First-principles data

r2SCAN meta-GGA predicts that the 12 O atoms (those within 4 Å of the defect) at interstitial H (charge -1; as H on metal; nearest metals Ga at 1.6 Å, Ga at 2.0 Å, In at 2.6 Å, Zn at 3.5 Å and Zn at 3.5 Å) in amorphous InGaZnO₄ cooled from the melt at 270 K/ps (remark: not checked against measurements; a learned potential made the glass; usually not the lowest form at this charge; without the cell's charged background, about 0.2 eV higher per unit of positive charge) has a site-averaged initial-state O 1s CLBE shift relative to the same sites without the defect of -0.14 eV.